[DFT-HSE06] Ge2Bi3SbTe8 (Cm) (remark: doubtful: it includes the strain energy of another functional's geometry): energy of mixing from GeSb2Te4 and GeBi2Te4 in the R3m structure = 0.219 meV/atom